- cubic CeBaKSbO6 (F-43m, no. 216): r²SCAN shear modulus 76 GPa, Young's modulus (Y) 193 GPa
- YCuO2 (P2/c): TASK theoretical direct–fundamental bandgap difference (TASK) 0.00 eV
- orthorhombic WBaC2 (Pnma, no. 62): r²SCAN density ρ 7.25 g/cc, E_compound − E_competing phases 176 meV per atom, cohesive energy Ec 6.28 eV per atom, electronic DOS g(EF) 0.04 per eV per atom
- orthorhombic Sc4Si7 (Fmm2, no. 42): r²SCAN heat of formation -0.57 eV per atom